Computed values

- AlAuS2 (P2/c): PBEsol volume 18.4 A^3/atom
- CuPtCe2Mg4 (Amm2): PET-OMat-S (machine-learned potential) volume 22.6 A^3/atom
- Al4Au2PtAg (P21): HSE06 volume 16.8 A^3/atom
- GeGaBiSe (P3m1): r²SCAN+D3(BJ) volume 28.1 A^3/atom